Computed values

## Pca2_1 Hf0.5Zr0.5O2 (011) slab in vacuum (8 cation layers), polar axis c, Hf and Zr in alternate planes, at -1.5% biaxial strain, bare, faces named by its polarization as cut
r2SCAN+rVV10 results
remark: this method missed its lab check; the film left that phase as it relaxed, and what it became depends on the search
expansion (+) or contraction (−) of the 1–2 cation layer spacing relative to bulk (numbering starts at the face the polarization points toward): -34.5 %
expansion (+) or contraction (−) of the 2–3 cation layer spacing relative to bulk (numbering starts at the face the polarization points toward): 37.4 %
expansion (+) or contraction (−) of the 3–4 cation layer spacing relative to bulk (numbering starts at the face the polarization points toward): -26.5 %
expansion (+) or contraction (−) of the 4–5 cation layer spacing relative to bulk (numbering starts at the face the polarization points toward): 32.0 %
expansion (+) or contraction (−) of the 5–6 cation layer spacing relative to bulk (numbering starts at the face the polarization points toward): -26.5 %
expansion (+) or contraction (−) of the 6–7 cation layer spacing relative to bulk (numbering starts at the face the polarization points toward): 37.3 %

## clean Mo(110), MoCl5 adsorbed on a full inhibitor layer of C6H6 (bound by C6H6 → C6H5* + ½ H2; 2.6 per nm²), less one molecule per cell,, 1.54 nm² slab cell, gas phase at 10 Pa
transition-state theory on r2SCAN+rVV10 results
remark: not checked against measurements; with estimated vibrations
log10 of the equilibrium fractional coverage by the intact molecule at 400 °C, ignoring reactions: 0.0

## the reaction AlH3(N(CH3)3)* → AlH2(N(CH3)3)* + H* on Al/Sc-terminated Al3Sc(111) precovered with 16.4 Al per nm², 1.16 nm² cell
RPBE//rev-vdW-DF2 results
remark: the surface itself rearranges; the barrier may be too high, as the path starts above the reactants' lowest state
Ea from the adsorbed reactant: 0.56 eV

## near-interface trivalent silicon (two Si back bonds, one O back bond), Al2O3 on Si(001), 0.6 Å into the Si from interface 1, the upper (001) face of Si against Al2O3, total charge 0, reaction: Si• + HF → Si-F + H
r2SCAN+rVV10 results
remark: one path at one site in one model; a route with other bond changes is lower; the released atom ends up bonded, not free; not checked against measurements
energy of the transition state with respect to the neutral dangling bond plus free HF: 0.74 eV

## Sc:HfO2 in the non-polar Pbcn phase, with Sc on 6.25% of cation sites and compensating V_O on 1.56% of O sites, cell and ions relaxed to zero stress, single Hf30Sc2O63 SQS cell
r2SCAN results
remark: not checked against measurements
theoretical electronic band gap (counting any defect levels): 4.20 eV

## methylated amorphous SiO2 as a model for SiOCH, with 2.8 Si–CH3 nm⁻² and 1.4 OH nm⁻², reaction O-[C4H12NSi]* + Ru(EtCp)2 → O-Ru(EtCp)* + [C4H12NSi]EtCp (Ru(EtCp)2 = bis(ethylcyclopentadienyl)ruthenium) at a full inhibitor layer of bis(dimethylamino)dimethylsilane (bound by SiMe2(NMe2)2 + H* → SiC4H12N* + C2H7N; 0.7 per nm²), surface cell area 1.45 nm²
HSE06-D3(BJ)//r2SCAN+rVV10 results
remark: not checked against measurements; a higher saddle may lie on the way; from a constrained structure, not a true saddle; one patch of a glass that a learned potential made; the slab may have a lower form
ΔE‡ relative to the separated reactants: 3.34 eV
activation barrier from the adsorbed state: 4.21 eV

## gas-phase reaction ZnI2 + NH3 → ZnI(NH2) + HI
PBE0-D3(BJ) results
remark: not checked against measurements
molar enthalpy of reaction, Δ_rH_m, at 298 K: 133.8 kJ/mol
entropy of reaction at 298 K and 1 bar: 20 J/(mol K)

## AlN:Mg,Zr (4.17 and 4.17 cat%, respectively), layered hexagonal structure with the layers fixed flat, cell and ions relaxed to zero stress, single Al44Mg2Zr2N48 SQS cell
r2SCAN results
remark: not checked against measurements
ΔE relative to wurtzite: 192.7 meV per formula unit

## gas-phase dissociation SnMe2Cl2⁺ → SnMeCl2 + CH3⁺
ωB97M-V//ωB97X-D3(BJ) results
remark: not checked against measurements
energy of dissociation at 0 K: 2.88 eV

## hydroxylated bixbyite In2O3(111) with 3.4 bridging OH/nm², reaction O-H* + O-InMe2* → (O)2InMe* + CH4 (later ligand exchange; following O-H* + InMe3 → O-InMe2* + CH4; the grafted In is bonded to one O and one OH of the surface), 1.78 nm² supercell
r2SCAN+rVV10 results
remark: not checked against measurements
overall reaction energy, products separated: 0.82 eV
overall reaction energy to separated products, best site found: 0.59 eV
energy of reaction to the adsorbed products (desorption not included): 0.63 eV
E_des (product): 0.19 eV

## amorphous indium gallium zinc oxide with an atomic ratio of In:Ga:Zn = 3:1:2, In atom (neighbours O at 2.16, 2.18, 2.20, 2.20, 2.22 and 2.30 Å; nearest metal In at 3.18 Å; 5.02 Å from the defect) at an O vacancy holding one H (charge 0; as H on metal; the missing O was bonded to 3 In and 1 Ga; nearest metals Zn at 1.7 Å, Ga at 1.8 Å, In at 2.5 Å, Zn at 2.9 Å and Zn at 3.5 Å)
r2SCAN results
remark: a learned potential made the glass; this form is never the stable one in HSE06
local s spin magnetization inside the PAW sphere: 0.006 electrons
p-electron spin moment of the atom within its PAW sphere: 0.004 electrons
d spin density integrated over the atom's PAW sphere: 0.001 electrons

## the aqueous half-reaction [Cu(C3H6NO3)(H2O)4]⁺ + e⁻ ⇌ [Cu(C3H6NO3)(H2O)2] + 2 H2O, ligand, in any protonation state: L-serinate
ωB97M-V/SMD//B3LYP-D4 with no outer waters and a literature proton hydration energy results
remark: this method missed its lab check; the method's mean absolute error on like measurements is 0.49 V; a structure keeps a stray imaginary mode
standard reduction potential on the SHE scale: 0.22 V